formula  symmetry  case  theory  remark  result
wurtzite aluminium nitride  P63mc, No. 186  Mg(Al)-Mg(Al) pair, charge 0, spin 1, about Cs symmetry, nucleus: Al with 4 N at 1.87 to 1.91 Å, 4.43 Å from the atom with the most spin, mean of 2 alike  r2SCAN on HSE06 geometries  the isotropic part lacks core polarization  isotropic component of the aluminum-27 hyperfine interaction -11.1 MHz; ²⁷Al anisotropic hyperfine constant b (A∥ = a + 2b) 0.42 MHz
second transition state in the aqueous cleavage of the Si-N bond of Si(SiH3)2(NH2)-NHSiH3 (a cluster model of silicon-rich nitride) by water (helped by H3PO4)  -  3 further explicit waters, etchant at 1 mol/L, associative path; at this point: H transfer  ωB97M-V/SMD//B3LYP-D4  -  Wiberg bond index (WBI) for the Si-N bond to the departing group 0.69; intrinsic atomic orbital (IAO) charge on the Si center 0.88 e; leaving-nitrogen IAO charge -1.04 e
aqueous-phase scission of the molybdenum–oxygen bond in MoO2(OH)-OMoO2OH (a molecular model for MoO3) by HF  -  2 further explicit waters, etchant at 1 mol/L, a path on which the metal first binds the new group  r2SCAN-D4/SMD//B3LYP-D4  this method missed its lab check; the metal has fewer neighbors than in many solids, so may react far more easily than its film; the metal may hold too few waters; ωB97M-V's barriers on metals are below measured ones; forms with a further bridge, which can be much lower, were left out  Gibbs energy of activation at 25 °C taken as the largest increase from the reactants or any preceding minimum 40.8 kJ mol⁻¹; decadic logarithm of the Eyring–Polanyi rate per bond in s⁻¹ at 25 °C with etchant at 1 mol dm⁻³ 5.6
amorphous In-Ga-Zn-O (In:Ga:Zn = 3:1:2)  -  O atom (neighbours Zn at 1.97 Å (which has 4 O), In at 2.09 Å (6 O), In at 2.22 Å (4 O), In at 2.33 Å (6 O); 3.73 Å from the defect) at an O vacancy holding one H (charge -1; as H on metal; the missing O was bonded to 3 In and 1 Ga; nearest metals In at 2.0 Å, Ga at 2.1 Å, In at 2.2 Å, In at 2.2 Å and Zn at 3.3 Å)  r2SCAN ΔSCF  not checked against measurements; a learned potential made the glass; it may ionize in a larger cell; metals trap two of the electrons, and in HSE06 such forms are almost never as stable as charge +1; without the cell's charged background, about 0.2 eV higher per unit of positive charge  core-electron binding energy shift ΔCEBE of O 1s from the O mean in the defect-free film -0.58 eV
clean monoclinic ZrO2(-111) slab  -  C atom (bonded to 3 F and C) of intact adsorbed CF3COOH, coverage 0.75 per nm²  r2SCAN+rVV10  at best metastable, as a reacted form is lower; a bond of the surface opens  d(C–F) 1.34 Å; bond length d(C-C) 1.55 Å; vertical offset Δz from the highest non-H atom of the pre-adsorption surface 2.4 Å
hydroxylated (101) face of α-cristobalite SiO2 with 4.9 OH nm⁻² present as single silanols  -  band of the O-H stretch of weakly hydrogen-bonded OH bonded to Si (the higher in wavenumber of 2 such; one mode per cell) at the reacting site before the step O-H* + Ir(MeCp)(chd) → O-Ir(chd)* + MeCpH (chd = 1,3-cyclohexadiene), 1.6 nm² cell  r2SCAN+rVV10  such values missed their lab check in r2SCAN+rVV10; rough for a hydrogen-bonded group  ν_anh (Morse estimate) 3582 cm⁻¹
amorphous In-Ga-Zn-O (In:Ga:Zn = 1:2:1)  -  O atom (neighbours Ga at 1.92 Å (which has 5 O), Zn at 1.96 Å (4 O), Zn at 2.08 Å (4 O), In at 2.11 Å (6 O)), defect-free, quenched sample 8, rearranged to a lower form, 1 eV broadening, energy scale calibrated to ZnO's measured peak  LAK with a full core hole on r2SCAN geometries  not checked against measurements; a learned potential made the glass  O K-edge σ_abs at peak 1 of 3 1.27 Mb; O K-edge XANES peak height (absolute cross section, 2nd of 3 peaks) 0.76 Mb; absolute height of the 3rd of 3 oxygen K-edge absorption peaks 0.39 Mb
4H-SiC(0001), with one H on each top Si atom, after replacing 12.2 H per nm² by Br  -  0.98 nm² cell  HSE06//r2SCAN+rVV10  a rebuilt layer, which a real surface needn't reach; on the hexagonally stacked one of this polytype's two terraces; r2SCAN+rVV10 missed its lab check on level shifts  vacuum-referenced VBM of the slab's upper half -4.54 eV; LUMO energy of the top half of the slab with respect to the vacuum level -3.82 eV